DFT results

Calculations on monoclinic Ga8 Sc1 Sr1 in C2/m with SCAN (remark: doubtful: it includes the strain energy of another functional's geometry) yield a formation enthalpy of -0.37 eV/atom.
Calculations on ScBi2AlO6 in Imm2 with GGA-PBEsol (remark: doubtful: it includes the strain energy of another functional's geometry) yield a formation enthalpy of -2.15 eV/atom.